Calculated properties

According to HSE06, Nb_Hf-Zr_Hf in m-HfO₂ (charge -1, spin 1, about C1 symmetry, nucleus: Nb with 7 O at 2.11 to 2.28 Å, part of the defect and with the most spin) (remark: not checked against measurements) has a ⁹³Nb quadrupolar coupling constant (CQ) of 45.2 MHz and a quadrupole asymmetry parameter of 0.82. According to r2SCAN on HSE06 geometries, Nb_Zr-Si_Zr in monoclinic ZrO₂ (charge 0, spin 1/2, about C1 symmetry, nucleus: Nb with 7 O at 2.00 to 2.51 Å, part of the defect and with the most spin) (remark: not checked against measurements) has a ⁹³Nb quadrupolar coupling constant (CQ) of 96.3 MHz.